Simulation summary

Formula & Symmetry & Case & Method & Result \\
\hline
RuRh$_{2}$Ag & P4/mmm, no. 123 & - & MACE-MPA-0 (machine-learned potential) & min. optical phonon freq. at Γ (imag. as negative) 86.32 1/cm \\
RbHgInBr$_{6}$ & P312, no. 149 & - & r2SCAN+D3(BJ)-ATM & min. optical phonon freq. at Γ (imag. as negative) 25.95 1/cm; ⟨ε$_{∞}$⟩ 3.312; directionally averaged long-wavelength refractive index 1.820 \\
Pb$_{3}$SnSeTe$_{3}$ & P4/mmm, no. 123 & (001) plane strained biaxially by +3%, remaining dimensions unchanged & DFT-r2SCAN & min. optical phonon freq. at Γ (imag. as negative) -71.37 1/cm \\
LaAuOS & Cmme, no. 67 & - & vdW-DF2 & min. optical phonon freq. at Γ (imag. as negative) 32.64 1/cm \\
Pt$_{8}$B$_{3}$C & P4/mmm, no. 123 & - & MACE-MPA-0 (machine-learned potential) & min. optical phonon freq. at Γ (imag. as negative) -336.0 1/cm \\
FeSi-type cobalt monosilicide & - & - & DFT-PBEsol & min. optical phonon freq. at Γ (imag. as negative) 200.2 1/cm \\
hafnium(IV) nitride & C2/m, no. 12 & - & DFT-PBEsol & min. optical phonon freq. at Γ (imag. as negative) 89.78 1/cm \\
Ir$_{5}$Ni & P4/mmm, no. 123 & under biaxial strain of +2% in the (110) plane & DFT-HSE06 & min. optical phonon freq. at Γ (imag. as negative) 68.44 1/cm \\
Ca4Cd & I4/m & - & PET-OMAD-S (machine-learned potential) & min. optical phonon freq. at Γ (imag. as negative) 75.55 1/cm \\
LiRhNiIn & F-43m & - & DFT-HSE06 & min. optical phonon freq. at Γ (imag. as negative) 166.9 1/cm \\
Lu4Te3SeS3 & C2 & - & PET-OMAD-S+D3(BJ) (machine-learned potential) & min. optical phonon freq. at Γ (imag. as negative) -35.02 1/cm \\
ordered Sc$_{0.25}$In$_{0.25}$Al$_{0.5}$N & C2/m, no. 12 & - & HISS & min. optical phonon freq. at Γ (imag. as negative) 177.0 1/cm \\
A15 vanadium-gallium & - & under biaxial strain of +3% in the (001) plane & DFT-PBEsol & min. optical phonon freq. at Γ (imag. as negative) 94.47 1/cm \\
NbTiSSe$_{3}$ & P3m1, no. 156 & - & rVV10 & min. optical phonon freq. at Γ (imag. as negative) 20.73 1/cm \\
kotulskite (PdTe) & P63/mmc & +2.4% biaxial strain in the (10-10) plane, other dimensions held & PET-MAD-S 1.6 (machine-learned potential) & min. optical phonon freq. at Γ (imag. as negative) 47.53 1/cm \\
Ti$_{2}$CoAl$_{3}$ & R-3m, no. 166 & - & SevenNet-0 (machine-learned potential) & min. optical phonon freq. at Γ (imag. as negative) 31.52 1/cm \\